DFT results

When C24H28O11S2 (space group C2) is calculated with r²SCAN+rVV10, the elastic constant (C11) is 18.9 GPa, the elastic constant (C12) is 7.8 GPa, the elastic constant (C13) is 12.8 GPa, the elastic constant (C22) is 18.0 GPa, the elastic constant (C23) is 9.4 GPa and the elastic constant (C33) is 16.4 GPa.
We ran r²SCAN on GaVO4 (space group Cmcm) and found that its elastic constant (C44) is 74.4 GPa, its elastic constant (C55) is 56.6 GPa and its elastic constant (C66) is 60.6 GPa.
When Ca5Ge2Si (space group I4/mcm) is calculated with r²SCAN, the elastic constant (C11) is 87.9 GPa, the elastic constant (C12) is 24.6 GPa, the elastic constant (C13) is 25.2 GPa, the elastic constant (C33) is 59.3 GPa, the elastic constant (C44) is 29.3 GPa and the elastic constant (C66) is 46.2 GPa.
We ran r²SCAN on LaAg(SeO4)2 (space group P-1) and found that its elastic constant (C44) is 12.1 GPa, its elastic constant (C55) is 16.6 GPa, its elastic constant (C66) is 20.4 GPa, its elastic constant (C14) is -7.6 GPa, its elastic constant (C15) is -5.5 GPa and its elastic constant (C16) is 4.8 GPa.
We ran r²SCAN+rVV10 on UH12C8O6 (space group P-1) and found that its elastic constant (C24) is -59.0 GPa, its elastic constant (C25) is 1.0 GPa, its elastic constant (C26) is 1.9 GPa, its elastic constant (C34) is -65.5 GPa, its elastic constant (C35) is -1.4 GPa and its elastic constant (C36) is -0.7 GPa.
When C7H7Ag2BrO8S (space group P-1) is calculated with r²SCAN+rVV10, the elastic constant (C45) is 2.1 GPa, the elastic constant (C46) is 5.3 GPa and the elastic constant (C56) is -0.2 GPa.
We ran r²SCAN on Cu3ZrSe4 (space group P-43m) and found that its elastic constant (C11) is 66.5 GPa, its elastic constant (C12) is 15.7 GPa and its elastic constant (C44) is 12.0 GPa.
We ran r²SCAN on M'-type YbTaO4 and found that its elastic constant (C46) is -1.4 GPa.